Calculated properties

According to r2SCAN, for the best-conducting or the mean polarisation, orthorhombic Cu4 Ni1 Zn1 (Cmmm, no. 65) (remark: above a zero of ε1 at 4.68 eV that is too damped to count) has a lowest plasmon energy (best-conducting or mean polarization) of 10.67 eV.